Simulation summary

r2SCAN predicts that Ga substituting for Mg in SnMg₄SiO₈ (space group F4̄3m, cubic) (1 out of 8) has a cell length a of 8.384 angstrom, a ⟨d⟩ from the doped site to its 6 NNs of 2.082 angstrom and a relative change in volume per atom of 1.653 %.
PBEsol predicts that AlGa₃P₃As(112̄0) (space group R3m, rhombohedral) (3.9 Å thick layer) has an ionization potential of 5.60 eV.
PBE+D3(BJ) gives NbInP₂Br₂ (space group Pm, monoclinic) an average layer-to-layer distance of 6.015 angstrom.
HSE06+D3(BJ)-ATM gives a neutral Al vacancy (site 1 of 2) in InAlP2 (space group P3m1) (32-atom cell) (remark: doubtful: the moment doesn't fit the electron count, so bands are partly filled on this k-mesh) a theoretical largest energy gap near the Fermi level of 0.812 eV, a theoretical energy gap between occupied and unoccupied states of 0.000 eV, a total spin magnetic moment of the cell of 2 μ_B and a largest local magnetic moment (spin contribution) of 0.264 μ_B. Experiment gives Al0.5In0.5P (alloy, F-43m) a smallest direct gap of 2.61 eV (film, 6e+17 carriers per cm³, p-type cladding layer in laser structure, photoreflectance).
PBE predicts that the (010) surface of Mg2CdZnO4 (space group Amm2) (8.0 Å film) (remark: doubtful: the gap is so narrow that the bands may be crossed or inverted) has a theoretical energy band gap of 0.04 eV.
PET-OMat-S (machine-learned potential) gives InAlB₁₀As₁₂ (space group Cm, monoclinic) an enthalpy of formation of 0.11 eV atom⁻¹.
PBE gives Hf5Si3 (space group P63/mcm) a density of electronic states g(E) within roughly 0.4 eV on either side of the Fermi level of 0.497 states/eV per atom.
HSE06@PBE predicts that a two-dimensional (2D) nanosheet of Sn₂GeSe₆ (space group P3̄1m, trigonal) (N = 2 layers) has an electron affinity (EA) of 5.32 eV.
PBE gives AgCsF₃ perovskite (space group I4/mcm, tetragonal) a cell length a of 6.544 angstrom and a lattice constant c of 8.772 angstrom. When it is measured, a = 6.489, c = 8.52 Å (tetragonal distorted perovskite).
RPBE predicts that antifluorite lithium sulphide(110) (10.1 Å thick layer) (remark: doubtful: it includes the strain energy of another functional's geometry) has a surface energy of 0.53 J m-2.
PBE gives the (110) surface of ZnTe (space group F-43m) (6.5 Å film) a mean nearest-neighbour distance of 2.629 angstrom, a slab thickness d between the centres of the outermost atoms of 4.704 angstrom and a minimum nearest-neighbour distance of 2.614 angstrom.
TPSS predicts that rocksalt lithium chloride(110) (space group Fm3̄m, cubic) (14.3 Å thick layer) has an ionization potential of 6.76 eV.
PBEsol predicts that the (100) surface of Hg3S2Se (space group I-4m2) (4.2 Å film) has a mean nearest-neighbour distance of 2.483 angstrom, a slab thickness d between the centres of the outermost atoms of 3.493 angstrom and a minimum nearest-neighbour distance of 2.451 angstrom.
PBEsol predicts that neutral Si on the Ti site (site 1 of 3) in Ti₃NbSi₄ (space group Pmmm, orthorhombic) (32-atom supercell, referenced to the pure elements) has a formation enthalpy of 1.30 eV.
PBE predicts that Br substituting for Se (3-fold site) in Ir₃Te₄Se₄ (space group P1̄, triclinic) (1 out of 12) has a density of electronic states g(E) within roughly 0.4 eV on either side of the Fermi level of 0.367 states/eV per atom.
PBE predicts that NiCuFe₂(110) (space group P4/mmm, tetragonal) (7.1 Å thick layer) has a density of electronic states g(E) within roughly 0.2 eV on either side of the Fermi level of 0.815 states/eV per atom, a spin polarization near EF of -57.77 % and a largest local magnetic moment (spin contribution) of 2.881 μ_B.
PBE gives TaScGe₄(110) (space group F222, orthorhombic) (4.5 Å thick layer) a mean nearest-neighbour distance of 2.575 angstrom, a slab thickness d between the centres of the outermost atoms of 3.185 angstrom and a minimum nearest-neighbour distance of 2.558 angstrom.
PBEsol predicts that a neutral H vacancy in Li4PH (space group C2/c) (24-atom cell) has a total spin magnetic moment of the cell of 0.955 μ_B and a largest local magnetic moment (spin contribution) of 0.027 μ_B.
PBE gives W₃MoTi₄C₄N₄ (space group P3m1, trigonal) a density of electronic states g(E) within roughly 0.4 eV on either side of the Fermi level of 0.319 states/eV per atom, a spin polarization near EF of -3.75 %, a largest local magnetic moment (spin contribution) of 0.593 μ_B and a TiWCN–TiMoCN mixing energy (P3m1 endmembers as reference) of -0.721 meV per atom.
r2SCAN+rVV10 gives Pb substituting for Ga in wurtzite gallium(III) arsenide (1 out of 24) (remark: doubtful: it includes the strain energy of another functional's geometry) a substitution energy E_sub of 1.98 eV.
revTPSS gives a neutral native Cd interstitial in ordered CdI₁.₅Cl₀.₅ (space group R3̄m, rhombohedral) (24-atom supercell, referenced to the pure elements) (remark: doubtful: it includes the strain energy of another functional's geometry) a formation enthalpy of 1.77 eV.
revTPSS gives ordered Pt₂Ge₀.₂₅Si₀.₇₅ (space group Pm, monoclinic) (remark: doubtful: it includes the strain energy of another functional's geometry) an enthalpy of formation of -0.58 eV atom⁻¹.
GFN1-xTB (tight binding) predicts that Mo₂ZrWSe₈ (space group Pmm2, orthorhombic) (remark: doubtful: it relaxed to a cell whose proportions differ from the given one's by over 8%) has an average volume per atom of 20.6 Å³ per atom.
PBE gives half-Heusler CoTaSb(110) (6.3 Å thick layer) a work function Φ of 4.45 eV.